{"compound": "cubic GaAs", "space_group": "F-43m", "system": "non-dissociated 60° dislocation, Burgers vector 1/2⟨110⟩, line along ⟨110⟩, glide plane (111), core structure: Ga core: glide set, with a 5/7 ring and a single period; As core: glide set, with a 5/7 ring and its core atoms paired along the line, dipole array with cores 20 Å apart", "method": "r²SCAN", "remark": "not checked against measurements", "minimum Ga-As bond length at the Ga core [Å]": 2.38, "d_max(Ga–As) at the Ga core [Å]": 2.65, "Ga-Ga bond length at the Ga core [Å]": 2.42}